Calculated properties

SnIn₂ZnP₄ (I4̄2m), Cd_Sn center
functional: r2SCAN, against HSE06's band edges
position of the defect's donor level below E_CBM: 1.35 eV
acceptor level position above E_v: 0.11 eV
trap depth of the deepest defect level, relative to the nearest band edge: 0.28 eV
defect emission peak energy: 1.06 eV
classical carrier capture barrier ΔE_b: 2.57 eV

Ca4RuN4 (P-1)
functional: DFT-r2SCAN
bulk modulus B_0: 99 GPa

Mg2CdSeS2 (Cmc21), As on Se's site
functional: the study of a defect (r2SCAN+rVV10, against HSE06's band edges)
defect formation energy for a midgap Fermi level, minimized over the allowed atomic chemical potentials: 1.41 eV

Au₃NiO₆ (Cmmm)
functional: DFT-r2SCAN
maximum magnetic moment on an individual atom: 0.75 Bohr magnetons
J_s: 0.00 T
magnitude of the spin polarization at the Fermi level: 0.00 %
energy of the lowest non-ferromagnetic order relative to the ferromagnetic state: -21 meV per magnetic atom

Bi₃Te₄ (R3̄m)
functional: rev-vdW-DF2
calculated energy band gap: 0.00 eV

GaFeMn₁₄ (Cmmm)
functional: DFT-r2SCAN
formation energy of the most stable exchange antisite pair: -0.22 eV

Cu7Ag2 (I4/mmm)
functional: DFT (LDA)
calculated energy band gap: 0.00 eV

CuPt-ordered GaAlAs2 (R3m), (11-20) surface
functional: the study of adsorption in HSE06+D4 (starting from r2SCAN's structures)
energy change on hydrogen adsorption using the HSE06 hybrid functional with Grimme's D4 dispersion: 0.62 eV

Y4Sb3Se (Cmmm)
functional: DFT-r2SCAN
bulk modulus B_0: 67 GPa

Li4CrO4 (Cmcm)
functional: r2SCAN+U
shear modulus: 47 GPa
Young's modulus: 120 GPa

MnSrKO₄ (P2₁2₁2₁)
functional: r2SCAN+U
bulk modulus B_0: 63 GPa

Ca₄Sb₂O₉ (P3̄c1)
functional: DFT-r2SCAN
hole polaron level above the VBM: 2.16 eV
E_ST(h⁺): 0.71 eV
STH level depth on oxygen: 2.16 eV